Calculated properties

At the r²SCAN level, the Ti-P complex formed by replacing two Cu atoms with one Ti and one P in cubic copper (Fm-3m) (supercell with 108 lattice sites) (remark: not checked against measurements; only an order of magnitude, with no vibrational entropy) shows a log10 of the equilibrium pairing constant (the pairs' concentration over the product of the lone atoms', all per host atom, in dilute solution at 100 °C) of 5.2 and a log10 of the equilibrium pairing constant (the pairs' concentration over the product of the lone atoms', all per host atom, in dilute solution at 400 °C) of 3.4. According to r²SCAN, the Mn-Mn pair (Mn on Al's site) in Al (Fm-3m) (108-site supercell) (remark: not checked against measurements; may not be converged with the k-mesh; only an order of magnitude, with no vibrational entropy) has a log10 of the equilibrium pairing constant (the pairs' concentration over the product of the lone atoms', all per host atom, in dilute solution at 100 °C) of 1.8 and a log10 of the equilibrium pairing constant (the pairs' concentration over the product of the lone atoms', all per host atom, in dilute solution at 400 °C) of 1.5. At the RPBE on rescaled r2SCAN geometries level, interstitial hydrogen paired with off-centre substitutional oxygen on the iridium site in cubic iridium (Fm-3m) (supercell with 108 lattice sites) (remark: not checked against measurements; may include binding to the vacancy beside O; only an order of magnitude, with no vibrational entropy) shows a log10 of the equilibrium pairing constant (the pairs' concentration over the product of the lone atoms', all per host atom, in dilute solution at 100 °C) of 12.2 and a log10 of the equilibrium pairing constant (the pairs' concentration over the product of the lone atoms', all per host atom, in dilute solution at 400 °C) of 7.0. According to RPBE on rescaled r2SCAN geometries, the C-N pair (interstitial C and interstitial N) in CuAl2 (I4/mcm) (θ phase structure, 96-site supercell) (remark: not checked against measurements; only an order of magnitude, with no vibrational entropy) has a log10 of the equilibrium pairing constant (the pairs' concentration over the product of the lone atoms', all per host atom, in dilute solution at 100 °C) of 4.0 and a log10 of the equilibrium pairing constant (the pairs' concentration over the product of the lone atoms', all per host atom, in dilute solution at 400 °C) of 2.7.